## orthorhombic potassium ferrate(VI) (K₂FeO₄) [#62]
r²SCANh results
volume: 16.2 Å³/atom